Calculated properties

Calculations on Na2CdSn3O8 [R-3m] with HSE06 yield a volume of 13.8 Å³/atom. With r²SCANh, we obtain for BCuHg2S4 [No. 82] an energy of formation of -0.34 eV/atom.